- orthorhombic Au2CaSiGe (space group Fmm2): DFT-PBEsol theoretical density 9.147 g/cc, mean distance to the closest neighbouring atom 2.611 Å, average distance between Ge and its 5 nearest neighbours 2.580 Å, average distance between Si and its 5 nearest neighbours 2.487 Å
- tetragonal Al4MgLi3 (space group P-4m2), neutral V_Mg defect, 32-atom simulation cell, with respect to the elemental phases: r2SCAN+D3(BJ) (remark: doubtful: it includes the strain energy of another functional's geometry) formation enthalpy -0.23 eV
- tetragonal Tl2SeBr6(101) (space group I4/m), t_film = 11.8 Å: DFT-HSE06 calculated band-gap energy 2.83 eV
- monoclinic Rh3Co2RuMoTa (space group Pm): DFT-HSE06 near-Fermi-level density of states (DOS, window half-width ≈ 0.4 eV) 0.416 states/eV per atom, ΔE_mix vs. Amm2 TaMoRuCo5 and Amm2 TaMoRuRh5 24.07 meV atom⁻¹
- Sn2HfSe6, Sc_Hf defect in a sheet, substituted fraction x = 1/4: DFT-r2SCAN calculated max. energy gap near EF 0.698 eV, calculated energy gap between occupied and unoccupied states 0.000 eV
- tetragonal NiPd2VGe2(001) (space group P-4m2), t_film = 19.9 Å: DFT-r2SCAN net magnetic moment μ 0.45 μB/atom
- rhombohedral SnSTe (space group R3m), Ga_Sn defect (3-fold site), substituted fraction x = 1/8: AM05 (remark: doubtful: it includes the strain energy of another functional's geometry) substitution energy E_sub -0.08 eV
- tetragonal Cu4PdY5(101) (space group P4/mmm), t_film = 10.1 Å: DFT-PBEsol electron work function 3.51 eV
- orthorhombic WUC2(001) (space group Pnma), t_film = 11.0 Å: DFT-HSE06 (remark: doubtful: it includes the strain energy of another functional's geometry) surface energy 3.35 J m-2
- hexagonal Zn3Zr (space group P6_3/mmc): M06-SX near-Fermi-level density of states (DOS, window half-width ≈ 0.4 eV) 0.276 states/eV per atom
- monoclinic NiVGe(001) (space group P2_1/m), t_film = 6.7 Å: PBEsol+DMFT maximum PM-phase persistent d-shell moment 0.343 μB, largest instantaneous d-shell magnetic moment 1.956 μB, quasiparticle mass renormalization 1.406
- Y2PdGa (space group Fm-3m), neutral Pd-on-Ga antisite, 32-atom cell, from the pure elements: MACE-MPA-0 (machine-learned potential) formation enthalpy -0.66 eV
- orthorhombic dibarium stannate (space group Ama2): GAM (remark: doubtful: it includes the strain energy of another functional's geometry) enthalpy of formation -2.03 eV/atom
- Rh2Pt (space group P-3m1), (0001) surface, 13.2 Å film: TM near-Fermi-level density of states (DOS, window half-width ≈ 0.2 eV) 1.732 states/eV per atom
- Pt2Pd2Ni5 (space group C2/m): PET-OMat-S (machine-learned potential) atomic volume 13.0 A^3/atom
- tetragonal Pd4As(001) (space group P-42_1c), t_film = 11.3 Å: TM electron work function 4.74 eV
- rhombohedral Ga2Ti5C3 (space group R-3m), Zn_Ga defect, substituted fraction x = 1/8: vdW-DF2 near-Fermi-level density of states (DOS, window half-width ≈ 0.4 eV) 0.411 states/eV per atom
- ScTeI, Bi_Te defect in a sheet, substituted fraction x = 1/12: r2SCAN+rVV10 electron work function 5.41 eV
- AuCu3-type Al3Pu, neutral V_Pu defect, periodic cell with 32 atoms: mTASK (remark: not the ground state) near-Fermi-level density of states (DOS, window half-width ≈ 0.4 eV) 1.148 states/eV per atom, spin polarization around the Fermi energy 67.31 %, total magnetization of the cell 40.67 μB, maximum site-projected spin moment 5.392 μB
- tetragonal NiRuCa2Ge2 (space group P-4m2), neutral Ge_Ru defect, 24-atom simulation cell, with respect to the elemental phases: BLYP (remark: doubtful: it includes the strain energy of another functional's geometry) formation enthalpy 1.09 eV
- hexagonal AlCuTi6 (space group P-6m2), neutral Ti_i defect, 24-atom simulation cell, with respect to the elemental phases: DFT-PBEsol formation enthalpy 2.07 eV
- monoclinic Sn5In4(010) (space group C2/m), t_film = 4.8 Å: DFT-HSE06 near-Fermi-level density of states (DOS, window half-width ≈ 0.2 eV) 0.365 states/eV per atom
- hexagonal SnAgNb4C2 (space group P-6m2), neutral Sn_i defect, 32-atom simulation cell, with respect to the elemental phases: DFT-HSE06 (remark: doubtful: it includes the strain energy of another functional's geometry) formation enthalpy -0.11 eV
- tetragonal Y3Ge2(100) (space group P4/mbm), t_film = 7.5 Å: r2SCAN+D3(BJ) near-Fermi-level density of states (DOS, window half-width ≈ 0.2 eV) 1.240 states/eV per atom
- PdTeI (space group P42/mmc), (001) surface, 5.6 Å film: DFT-r2SCAN surface energy 0.23 J m-2
- Be4ZnCd3S2Te6 (space group Fmm2): DFT-r2SCAN enthalpy of formation -0.54 eV/atom
- MgZn5Ge3O12 (space group P1): DFT-PBEsol atomic volume 13.3 A^3/atom
- trigonal Cd2PbSTe2 (space group P3m1), neutral V_Cd defect (next to 4 Te), 24-atom simulation cell, with respect to the elemental phases: DFT-r2SCAN formation enthalpy 2.67 eV
- Zr2Ti3Al (space group P-62c), neutral Al-on-Zr antisite, 36-atom cell, from the pure elements: SCAN+rVV10 (remark: doubtful: it includes the strain energy of another functional's geometry) formation enthalpy -0.14 eV
- orthorhombic Pd4BaB (space group Pnma), Pt_Pd defect (11-fold site), substituted fraction x = 1/16: DFT-r2SCAN near-Fermi-level density of states (DOS, window half-width ≈ 0.4 eV) 0.279 states/eV per atom
- Rb2SbF5 (space group Cmcm), (001) surface, 10.2 Å film: DFT-r2SCAN electron affinity 1.48 eV
- tetragonal MnCaAsH(100) (space group P4/nmm), t_film = 7.6 Å: PBEsol+DMFT maximum PM-phase persistent d-shell moment 3.312 μB, largest instantaneous d-shell magnetic moment 3.494 μB